With r²SCAN, we obtain for a (010) slab of Ag$_2$CdSnTe$_3$S (Cm) (remark: on (010), next to Ag, Cd and Te) a r2SCAN dissociative adsorption energy of H$_2$ (adjacent fragments) of 0.44 eV.
With r²SCAN, we obtain for the (0001) surface of Zr5In4C4 (P-3m1) (remark: on (0001), nearest to In) a r2SCAN dissociative adsorption energy of H$_2$ (adjacent fragments) of 1.11 eV.
With r²SCAN, we obtain for a (001) slab of Ti$_8$Mn$_2$Fe$_3$Ir$_3$Pb$_2$ (I4/mmm) (remark: on (001), next to Mn and Ti) a r2SCAN dissociative adsorption energy of H$_2$ (adjacent fragments) of 0.53 eV.
With r²SCAN, we obtain for the (0001) surface of Hf2BBi2 (P-3m1) (remark: on (0001), next to B and Hf) a r2SCAN dissociative adsorption energy of H$_2$ (adjacent fragments) of 0.41 eV.